a collision-limit estimate on CCSD(T)//PBE0-D3(BJ) predicts that the gas-phase reaction PdCp2 → PdCp + Cp (remark: not checked against measurements; a ground state's spin is unsure; a structure keeps a stray imaginary mode) has a log10 k∞ (s⁻¹), upper bound, 200 °C of -9.3, a log10 k∞ (s⁻¹), upper bound, 300 °C of -4.2 and a log10 k∞ (s⁻¹), upper bound, 400 °C of -0.6.

r2SCAN with half a core hole gives an O atom (neighbours Ga at 1.81 Å (which has 4 O), Zn at 1.96 Å (4 O), Zn at 1.96 Å (4 O); 2.81 Å from the defect) at an O vacancy (charge 0; the missing O was bonded to 1 In, 1 Ga and 2 Zn; nearest metals In at 1.7 Å, Ga at 1.7 Å, Zn at 2.4 Å, Zn at 2.8 Å and In at 3.6 Å) in InGaZnO4 in the amorphous state (1 eV smearing, energy calibration from the experimental ZnO peak position) (remark: such values missed their lab check; a learned potential made the glass) an oxygen K-edge photoabsorption onset (defined by σ reaching 0.25 Mb) of 531.74 eV, an O K-edge XAS intensity-weighted average energy (IWAE, 528–548 eV) of 539.13 eV, an O K-edge NEXAFS peak position (1st of 3) of 536.0 eV, an O K-edge absorption peak energy (2nd of 3 peaks) of 540.5 eV and an O K-edge photoabsorption peak location (no. 3 of 3) of 544.6 eV.

r²SCAN predicts that substitutional Ga (Ga(C)) in diamond (C) (ground-state configuration in each charge state) has an acceptor level (0/-) above Ev of 0.65 eV, a d(ET − EV)/dp, 0/-1 level of 1 meV/GPa and a d(EC − ET)/dp, 0/-1 level of 5 meV/GPa.

a collision-limit estimate on ωB97M(2)//PBE0-D3(BJ) predicts that the gas-phase reaction MoCl5(OSiMe3) → MoCl5 + OSiMe3 (remark: not checked against measurements) has a log10 k∞ (s⁻¹), upper bound, 200 °C of -9.9, a log10 k∞ (s⁻¹), upper bound, 300 °C of -4.7 and a log10 k∞ (s⁻¹), upper bound, 400 °C of -1.0.

RPBE//rev-vdW-DF2 gives the reaction CH3C* + O* → CH2C* + OH* on the Mo(111) surface an E_act vs. separately adsorbed reactants of 0.86 eV.

transition-state theory on r2SCAN+rVV10 gives the reaction [C2H5O]* + Hf(NEtMe)4 → NEtMe* + [C2H5O]Hf(NEtMe)3 (Hf(NEtMe)4 = tetrakis(ethylmethylamido)hafnium) at a full inhibitor layer of ethanol (bound by EtOH → C2H5O* + ½ H2; 4.7 per nm²) on Cu (111), bare (at a gas pressure of 10 Pa, in a 1.48 nm² simulation cell) (remark: not checked against measurements; a surface atom is drawn up, over an unknown barrier; with estimated vibrations) a −kB d ln k_des/d(1/T) of the gaseous product at 250 °C of 0.86 eV, a log10 of the prefactor of desorption of the gaseous product in s⁻¹ at 250 °C of 19.0 and a log10 of the desorption rate constant of the gaseous product in s⁻¹ at 250 °C of 10.7.

HSE06-D3(BJ)//r2SCAN+rVV10 predicts that the reaction [C5H13O2Si]* + Ru(tmm)(CO)3 → [C5H13O2Si]Ru(tmm)(CO)2* + CO (Ru(tmm)(CO)3 = tricarbonyl(trimethylenemethane)ruthenium) at a full inhibitor layer of trimethoxy(propyl)silane (bound by Si(nPr)(OMe)3 + H* → SiC5H13O2* + CH4O; 2.5 per nm²), less one molecule per cell, on a-HfO2 with an OH site density of 6.7 sites/nm² (A = 1.19 nm² per cell) (remark: not checked against measurements; one patch of a glass that a learned potential made) has an energy change of reaction from isolated reactants to adsorbed products of 0.62 eV and an overall energy change of reaction from isolated reactants to isolated products of 0.81 eV.

harmonic transition-state theory on r2SCAN+rVV10//rev-vdW-DF2 gives dissociation of adsorbed N2H4 into 2 adsorbed NH2 on Rh(111) at a Cl precoverage of 6.0 nm⁻² (in-plane cell area 1.01 nm²) (remark: the same calculation in rev-vdW-DF2 missed its lab check on clean surfaces' barriers; the barrier may be too low, as DFT didn't follow the whole path; any barrier to entering the layer is left out; the slab's lower magnetic state isn't used) a log10 of the unblocked reaction probability per gas-surface encounter at 300 °C (no blocking by the layer) of 0.0.

r2SCAN+rVV10 predicts that one Cu atom on free-standing monolayer 1T-HfS2 with two S vacancies, one in each face and as close as they can be (remark: this method missed its lab check) has an E_ads at the most favorable site, referenced to the isolated atom, positive for binding of 3.87 eV, a saddle-point energy for permeation relative to the free atom of -2.86 eV, an energy change on moving one Cu atom from the bulk to its most stable site of 0.26 eV, a transition-state energy for passing through the sheet, relative to bulk Cu of 1.28 eV, a most favourable site energy, adatom on the perfect sheet taken as zero of -0.98 eV and an energy relative to an adatom on the pristine sheet at the transition state for passing through of 0.03 eV.

r2SCAN+rVV10 gives the reaction Si-CH3 + HCl → Si-Cl + CH4 of one molecule with one Si-CH3 bond in porous low-k organosilicate glass (SiCOH) with two methyl groups per three Si atoms (simulated as Si27C18O45H54) (at one 1.84 Å bond picked for a low transition state, with the attacked Si bonded to O at 1.62, O at 1.62, O at 1.63 and C at 1.84 Å, and the leaving C to 3 H and 1 Si at angles of 111°, 111° and 112° to the bond) (remark: the glass is a bond-switching model) a ZPVE contribution to the reactant-complex energy (w.r.t. the infinitely separated molecule and glass) of 0.05 eV, a ZPE correction to the TS energy (relative to the gas-phase molecule and the empty glass) of 0.06 eV and a ZPE of products minus ZPE of reactants (free gas and empty glass as reactants, by-product removed to the gas phase) of 0.08 eV.

binary-encounter-Bethe (BEB) theory on Hartree-Fock orbitals with an ωB97M-V threshold predicts that gaseous SnF2Br (name: bromodifluorotin) (remark: not checked against measurements) has an ionization rate constant Kiz for Maxwellian electrons at Te = 2 eV of 1.3e-16 m³/s, an ionization rate constant Kiz for Maxwellian electrons at Te = 3 eV of 1.3e-15 m³/s, an ionization rate constant Kiz for Maxwellian electrons at Te = 5 eV of 9.4e-15 m³/s and an ionization rate constant Kiz for Maxwellian electrons at Te = 10 eV of 5.3e-14 m³/s.

RPBE//rev-vdW-DF2 gives SiICH3(ads) → SiCH3(ads) + I(ads) on Si-terminated C54-phase TiSi2(111) (remark: not checked against measurements) a ΔE of reaction with adsorbates at infinite separation of -0.03 eV.

HSE06 gives an O vacancy with added NH near the interface of amorphous HfO2 on amorphous In2O3 (1.0 Å into the amorphous HfO2 from interface 1) (remark: one site in one model; a lower structure may be missing; not checked against measurements) a binding energy with respect to the gas-phase NH radical (positive when bound) for EF at the conduction band edge of amorphous In2O3 of 3.33 eV.

ωB97X-V predicts that TS(WOF4 + SiH4 → WO(SiH3)F3 + HF, gas-phase silylation) (singlet pathway) has an absolute value of the imaginary frequency of 1150 cm⁻¹, a length of the additional W-H bond between the two reactants of 1.99 Å, a Mayer bond order of the additional W–H bond between the two reactants of 0.19 and a Hirshfeld partial charge summed over the first reactant's atoms of -0.14 e.

HSE06 on r2SCAN geometries predicts that a Zn atom (bonded to 4 O; 2.23 Å from the defect) at interstitial H (charge -1; as a hydroxyl; nearest metals Zn at 2.2 Å, Ga at 2.5 Å, Ga at 2.7 Å, In at 2.8 Å and Ga at 3.0 Å) in non-crystalline In–Ga–Zn oxide with [In]:[Ga]:[Zn] = 1:3:2 (remark: such values missed their lab check; a learned potential made the glass; it may ionize in a larger cell; metals trap two of the electrons, and in HSE06 such forms are almost never as stable as charge +1; includes a lasting rearrangement of the glass) has an electric quadrupole interaction constant C_Q(⁶⁷Zn) of 28.9 MHz.

ωB97M-V/SMD//B3LYP-D4 gives the third intermediate in the aqueous cleavage of the Si-O bond of Si(OSiH3)F2-OSiH3 (a cluster model of SiO2) by H2PO4⁻ (3 further explicit waters, etchant at 1 mol/L, associative path; at this point: adduct) a Wiberg bond order (WBO) of the silicon–oxygen bond to the leaving group of 0.40, an IAO atomic charge at the Si centre of 1.90 e and a q_IAO(leaving O) of -0.84 e.

r²SCAN gives a Mo atom (bonded to 2 O at 2.06 to 2.34 Å and 9 Mo at 2.58 to 3.23 Å; in the electrode's outer plane) in a stack of Mo(110)/a-Al2O3/Mo(110) (+6.2 O/nm²) (remark: one small model of the interface; the stack has a lower, rebuilt form) a Bader charge on Mo in the ground state of 0.43 e.

r2SCAN-D4//ωB97X-D3(BJ) gives dissociative electron capture by gaseous SnF2(OH) to give SnF(OH)⁻ and atomic fluorine (remark: not checked against measurements) a thermochemical reaction threshold ΔE(0 K) of 2.04 eV.

r²SCAN gives As on Si's site next to F on O's site in α-quartz SiO2 in P3221 (charge -2) a q_Bader(O) for one atom 2.4 Å from the defect center of -1.60 e, a q_Bader(O) for one atom 2.5 Å from the defect center of -1.42 e, a q_Bader(Si) for one atom 2.7 Å from the defect center of 2.82 e, a q_Bader(O) for one atom 2.7 Å from the defect center of -1.43 e, a q_Bader(Si) for one atom 3.2 Å from the defect center of 3.19 e and a q_Bader(O) for one atom 3.5 Å from the defect center of -1.62 e.

transition-state theory on ωB97M(2)//PBE0-D3(BJ) gives the gas-phase reaction In(dmap) + H2O → In(OH) + Hdmap (dmap: 1-dimethylamino-2-propoxo) (remark: not checked against measurements; the saddle lies below the separated products; the reactants first form a complex; the barrier from the reactants' complex may be much higher) a log10 of the pseudo-first-order rate coefficient (s⁻¹) at 200 °C under 100 Pa of the co-reactant of 3.9, a log10 of the pseudo-first-order rate coefficient (s⁻¹) at 300 °C under 100 Pa of the co-reactant of 4.5 and a log10 of the pseudo-first-order rate coefficient (s⁻¹) at 400 °C under 100 Pa of the co-reactant of 4.6.

B3LYP-D4/C-PCM with no outer waters predicts that [Ni(C4H4O4)(H2O)5] dissolved in water (octahedral, triplet, ligand bound by 1 carboxyl O; ligand, in any protonation state: succinate) has a distance from the Ni center to the coordinated carboxyl oxygen of 2.040 Å, a shortest Ni–OH2 bond length of 2.089 Å and a longest Ni–OH2 bond length of 2.109 Å.

RPBE on r2SCAN geometries gives an Al atom occupying an Mo site in amorphous MoN (site average) (remark: not checked against measurements; a learned potential made the glass) a substitutional energy with respect to bulk aluminum and bulk molybdenum of -0.25 eV.

transition-state theory on RPBE//r2SCAN+rVV10 gives the reaction GeH4(g) + H* → GeH3* + H2(g) (exchange with a surface group; the molecule's Ge atom gives one of its own H atoms to the leaving group, and takes the surface's) at a surface Si atom on H-covered Si(110) (1.25 nm² cell) (remark: not checked against measurements) a log10 of the rate in s⁻¹ per unoccupied site for gas-phase reactant at 1 Torr crossing the barrier at 400 °C of -10.3, a log10 of the rate in s⁻¹ per unoccupied site for gas-phase reactant at 1 Torr crossing the barrier at 600 °C of -6.6, a log10 of the rate in s⁻¹ per unoccupied site for gas-phase reactant at 1 Torr crossing the barrier at 800 °C of -4.3 and a log10 of the rate in s⁻¹ per unoccupied site for gas-phase reactant at 1 Torr crossing the barrier at 1000 °C of -2.6.

r²SCAN predicts that P at the coincidence-lattice interface between Rh(111) and Si-terminated 3C-SiC(111) (most compressed Rh site substituted (one solute per 0.75 nm²), 4:3 commensurate cells, misorientation 30°, SiC strains 0.7% and 0.7%) (remark: not checked against measurements; an idealized interface, with no sites tried inside the SiC) has a segregation energy relative to a substitutional site in bulk Rh (negative = favorable segregation) of -0.17 eV.

rev-vdW-DF2 predicts that SiH3CH2CHCH2 on the Ni/Si-terminated (111) surface of NiSi (remark: this method missed its lab check; some starts fell apart, so it may be short-lived) has a chemisorption or physisorption energy (negative if bound) of -1.73 eV and a formation energy w.r.t. CH4(g) + SiH4(g) + H2(g) of 1.31 eV.

B2GP-PLYP-D3(BJ)//ωB97X-D3(BJ) gives the gas-phase ion-pair formation e⁻ + InMe2(OCH2CF3) → InMe(OCH2CF3)⁺ + CH3⁻ + e⁻ (remark: not checked against measurements) a thermochemical reaction threshold ΔE(0 K) of 9.23 eV.

ωB97M-V//ωB97X-D3(BJ) gives the electron-impact fragmentation of InCl2I gas into the cation InClI⁺ and the atomic anion Cl⁻ (remark: not checked against measurements) a thermochemical reaction threshold ΔE(0 K) of 7.78 eV.

r²SCAN gives an O-site vacancy (V(O)) in hexagonal La2O3 (on O bonded to 4 La at 2.39 Å on average, magnetization 0 μB per cell at charge +2 and 1 μB per cell at charge +1, not the lowest-energy form at charge +1) (remark: from an extrapolated curve; such barriers missed their lab check, and real ones can be far lower) a height of the crossing point above the initial-state minimum in the configuration coordinate diagram, electron capture at q = +2 of 0.01 eV.

RPBE on rescaled r2SCAN cells predicts that amorphous MoN (without spin) (remark: not checked against measurements; a learned potential made the glass) has a density of 7.75 g/cc.

transition-state theory on rev-vdW-DF2//r2SCAN+rVV10 predicts that the reaction O-H* + SiH3(NiPr2) → O-SiH3* + HNiPr2 (first ligand exchange) on Ge(100)-(2×1) with each dimer carrying OH on one atom and H on the other, OH always on the same side of the row (A = 1.28 nm² per surface cell) (remark: r2SCAN+rVV10 missed its lab check on barriers; a higher saddle may lie on the way) has a log10(k/s⁻¹) from the adsorbed state at 100 °C of 6.1, a log10(k/s⁻¹) from the adsorbed state at 200 °C of 7.4, a log10(k/s⁻¹) from the adsorbed state at 300 °C of 8.2 and a log10(k/s⁻¹) from the adsorbed state at 400 °C of 8.7.

RPBE//r2SCAN+rVV10 gives the reaction OH(surface) + HF(g) → F(surface) + H2O(g) on hydroxylated monoclinic ZrO2(-111) with a bridging OH coverage of 4.5 per nm², in which 1.5 OH per nm² have been replaced by F (surface area of 1.33 nm² per cell) (remark: not checked against measurements) a ΔEr averaged over coverage from 0 to this value of -0.62 eV and an average reaction energy from 0.8 per nm² to this coverage of -0.47 eV.

r2SCAN+rVV10 gives the reaction Si-H + NH3 → Si-NH2 + H2 of one molecule with one Si-H bond in a-SiN:H with 20 at.% H (Si44N62H26 model) (single site chosen for low product energy, bond length: 1.49 Å, attacked Si coordination: 1 H + 3 N, leaving H coordination: 1 Si) (remark: not checked against measurements; the glass is a bond-switching model) an initial-state energy (molecule next to the bond) referenced to the free gas and the bare glass of -0.69 eV.